Calculated properties

r²SCAN run on MgInF5 (space group C2/c) finished: ρ_calc = 3.89 g/cm^3, ΔE vs. competing phases = 137 meV/atom, energy of cohesion = 4.31 eV per atom
r2SCAN+rVV10 run on rhombohedral lanthanum oxide (La₂O) (space group R3̄m) finished: ρ_calc = 6.40 g/cm^3, ΔE vs. competing phases = 161 meV/atom, energy of cohesion = 5.70 eV per atom, density of states at the Fermi level = 0.72 per eV per atom